Computed values

Q: What does PW6B95-D3(BJ)//ωB97X-D3(BJ) give for the gas-phase protolysis AlH(CH3)Cl + HCl → AlHCl2 + CH4 (remark: the same calculation in ωB97M-V missed its lab check on activation energies)?
A: The activation enthalpy at 298 K (from separated reactants, singlet path) is 4.0 kJ/mol.

Task: estimate the rev-vdW-DF2 result for the band of the Si-O stretch of OH bonded to Hf and Si (one mode per cell) at the reacting site after the step O-HfCl3* + O → O-HfOCl2* + Cl (earlier: HfCl4 binds at O-H and loses Cl as HCl) on α-cristobalite SiO₂(101) surface with 4.9 single silanol groups per nm² (slab model with a cell area of 1.6 nm²) (remark: not checked against measurements; the product may have lower forms).
Answer: infrared intensity (per cell, field normal to the surface) 47 km/mol